- amorphous InGaZnO4 quenched at 3 K/ps, O atom (bonded to 2 In and 1 Ga; 3.07 Å from the defect) at interstitial H (charge -1; as H on metal; nearest metals In at 1.7 Å, Zn at 2.5 Å, Ga at 2.7 Å, Ga at 2.7 Å and Ga at 3.6 Å): r2SCAN (remark: such values missed their lab check; a learned potential made the glass; usually not the lowest form at this charge; includes a lasting rearrangement of the glass) quadrupole coupling C_Q of ¹⁷O 4.87 MHz, field-gradient asymmetry η 0.71
- amorphous In-Ga-Zn-O (In:Ga:Zn = 1:1:2), O atom (bonded to 2 In, 1 Ga and 1 Zn; 3.38 Å from the defect) at an O vacancy holding two H (charge 0; as two H on metals; the missing O was bonded to 2 In and 2 Zn; nearest metals Zn at 1.8 Å, In at 2.2 Å, In at 2.4 Å, Zn at 3.0 Å and Ga at 3.4 Å): r2SCAN (remark: such values missed their lab check; a learned potential made the glass; the sign means little, as η is near 1) quadrupole coupling C_Q of ¹⁷O -2.20 MHz, field-gradient asymmetry η 0.91
- amorphous In-Ga-Zn-O (In:Ga:Zn = 1:2:1), O atom (bonded to 1 In, 1 Ga and 1 Zn; 3.38 Å from the defect) at an O vacancy holding one H (charge +1; as H on metal; the missing O was bonded to 1 In, 1 Ga and 1 Zn; nearest metals Ga at 1.8 Å, In at 2.1 Å, Zn at 2.5 Å, Ga at 2.8 Å and Zn at 3.4 Å): LAK on r²SCAN geometries (remark: such values missed their lab check; a learned potential made the glass) quadrupole coupling C_Q of ¹⁷O 4.56 MHz
- non-crystalline In-Zn oxide of metal composition In:Zn = 5:1, O atom (bonded to 3 In; 1.76 Å from the defect) at an O vacancy (charge +2; the missing O was bonded to 4 In; nearest metals In at 2.3 Å, In at 2.5 Å, In at 2.6 Å, In at 2.7 Å and Zn at 3.2 Å): r2SCAN (remark: such values missed their lab check; a learned potential made the glass) quadrupole coupling C_Q of ¹⁷O 5.81 MHz, field-gradient asymmetry η 0.33